Computed values

PBEsol (partly with r2SCAN force constants) + T-matrix and Boltzmann transport gives Er at the C position in 4H-SiC [P63mc] (4H polytype, quasi-cubic (k) C site, charge +2, 1 unpaired electron, Er relaxed off the site, no free-carrier scattering, 1e20 defects/cm³, averaged over directions) (remark: the same calculation in r2SCAN missed its lab check on dopants that give free carriers; leaves out scattering by the defect's spin or reorientation; from a small supercell, whose images affect the defect strongly) a lattice thermal conductivity at 300 K (with only the defect's mass change) of 130 W/(m K).